Simulation summary

Formula	System	Method	Remark	Result
Si0.5Ge0.5(100)-(2×1) with one Cl per dimer atom	etch step Cl2(g) → Cl (held as an anion, near the surface but with no covalent bond to it) + Cl (on the site's own Ge and its neighbour Si), with the surface's Ge-Si (the named bond) parted (the first reaction of Cl2 near the Ge-Si dimer bond of (*Si)2(*SiCl)GeCl), 1.22 nm² cell, Si site starting with one 2.04 Å bond to Cl and 2.38, 2.39 and 2.46 Å bonds to Ge	r2SCAN+rVV10	this method missed its lab check on barriers; another bond may react more easily; one random arrangement of the alloy	activation energy Ea, referenced to the adsorbed state 0.54 eV; transition-state energy relative to the separated reactants 0.33 eV; energy barrier for the back reaction 0.62 eV; overall activation energy, taken as the largest climb from any state to a later one 0.54 eV
methylated amorphous SiO2 (a model of SiOCH), with 2.8 Si-CH3 and 1.4 OH per nm², carrying the product of O-H* + Ru(cymene)(chd) → O-Ru(cymene)(chd·H)*	reaction Ru(cymene)(chd·H)* + H2 → RuH(cymene)* + chd·H2, 1.45 nm² surface unit cell	optB88-vdW//r2SCAN+rVV10	not checked against measurements; a higher saddle may lie on the way; a lower path may exist; one patch of a glass that a learned potential made; the slab may have a lower form	activation energy Ea referenced to the adsorbed state 0.74 eV; transition-state energy relative to the separated reactants 0.63 eV
clean Si(001)-2×1 at an in-plane strain of −1.5%	reaction Ge2H6(g) → GeH3* + GeH3* (dissociative adsorption; the two halves go to facing atoms of two dimer rows) at whichever two nearby dimer atoms give the lowest path (bare Si and bare Si), surface cell area 2.29 nm²	RPBE//r2SCAN+rVV10	r2SCAN+rVV10 missed its lab check on barriers; a state with two lone dangling bonds may have a lower, spin-polarized form	Ea (relative to the adsorbed state) 0.82 eV; transition-state energy relative to the separated reactants 0.84 eV; activation energy for the back reaction 1.94 eV
bare TiN(100) surface	reaction [C6H3N3]H* + RuO4 → [C6H3N3]ORuO2(OH)* at a full inhibitor layer of benzotriazole (bound by benzotriazole → C6H4N3* + ½ H2; 5.0 per nm²), 1.78 nm² surface unit cell	rev-vdW-DF2//r2SCAN+rVV10	not checked against measurements; from a constrained structure, not a true saddle; the adsorbed precursor is ionized, so this holds only at about one per cell; the true top may be higher	activation energy Ea referenced to the adsorbed state 0.69 eV
clean W(110)	reaction PhPO3H2 → C6H6O3P* + H* (by C-H scission; PhPO3H2 = phenylphosphonic acid), 1.13 nm² surface unit cell	r2SCAN+rVV10	this method missed its lab check on barriers	activation energy Ea referenced to the adsorbed state 0.97 eV; transition-state energy relative to the separated reactants -3.48 eV
amorphous Si3N4 film surface with NH2 and NH site densities of 4.3 and 4.3 nm⁻², respectively	reaction N-H* + PH2(tBu) → N-PH2* + isobutane (PH2(tBu) = (tert-butyl)phosphine), 1.16 nm² surface unit cell	HSE06-D3(BJ)//r2SCAN+rVV10	r2SCAN+rVV10 missed its lab check on barriers; its edge-sharing tetrahedra may be unusually reactive; one patch of a glass that a learned potential made; the slab has a lower form	activation energy Ea referenced to the adsorbed state 2.71 eV; transition-state energy relative to the separated reactants 2.06 eV
clean Cu(111)	reaction Co(CO)3(NO) → Co(CO)2(NO)* + CO*, 0.88 nm² surface unit cell	r2SCAN+rVV10	this method missed its lab check on barriers	activation energy Ea referenced to the adsorbed state 0.20 eV; transition-state energy relative to the separated reactants -0.90 eV
GaN(0001), with three F for every four top Ga atoms	etch step *GaF + HF(g) → *GaF-F + H (on 1 N) (HF splitting its H-F bond), initial N site coordination: 4 Ga at 1.95/1.95/1.95/1.97 Å, A_cell = 1.05 nm²	rev-vdW-DF2//r2SCAN+rVV10	not checked against measurements; a higher saddle may lie on the way; a lower path may exist; the polar slab has an unscreened field; the saddle covers only a later part of the step	activation energy Ea, referenced to the adsorbed state 1.39 eV; transition-state energy relative to the separated reactants 0.35 eV
(2×1)-reconstructed Ge(100) surface with each dimer atom capped by a single F	etch step (*Ge)2(*GeF)GeF + HF(g) → (*Ge)2GeF2 + *GeHF (HF breaking the Ge-Ge dimer bond), 1.28 nm² supercell	RPBE//r2SCAN+rVV10	r2SCAN+rVV10 missed its lab check on barriers	forward barrier from the adsorbed state 1.09 eV; transition-state energy relative to the separated reactants 1.07 eV; energy barrier for the reverse reaction 1.27 eV
clean Mo(110)	reaction MoCl5 → MoCl5* (between the inhibitors) at a full inhibitor layer of butanethiol (bound by BuSH → C4H9S* + ½ H2; 5.9 per nm²), less one molecule per cell,, 1.54 nm² surface unit cell	optB88-vdW//r2SCAN+rVV10	not checked against measurements; the adsorbed precursor is ionized, so this holds only at about one per cell; the inhibitors move aside, over an unknown barrier; the top may be a constrained point on the way into the layer	activation energy Ea referenced to the adsorbed state 0.57 eV
non-crystalline Al2O3 with 7.2 surface OH groups per square nanometer	reaction C3H9Si* + H2O → C3H10OSi + H* at a full inhibitor layer of (dimethylamino)trimethylsilane (bound by SiMe3(NMe2) + H* → SiC3H9* + C2H7N; 2.7 per nm²), 1.11 nm² surface unit cell	r2SCAN+rVV10	this method missed its lab check on layers' densities and losses; a higher saddle may lie on the way; a lower path may exist; one patch of a glass that a learned potential made; the slab has a lower form	activation energy Ea referenced to the adsorbed state 1.81 eV; transition-state energy relative to the separated reactants 0.90 eV
non-crystalline HfO2 with 6.7 surface OH groups per square nanometer	reaction C6H9* + H* → BuCCH at a full inhibitor layer of 1-hexyne (bound by BuCCH + OH* → C6H9* + H2O; 5.0 per nm²), 1.19 nm² surface unit cell	rev-vdW-DF2//r2SCAN+rVV10	r2SCAN+rVV10 missed its lab check on layers' densities and losses; one patch of a glass that a learned potential made; the reference surface relaxed to a lower form	activation barrier 0.60 eV; reaction energy to the adsorbed products -0.13 eV; reaction energy to the separated products 0.34 eV; byproduct desorption energy, E_des 0.46 eV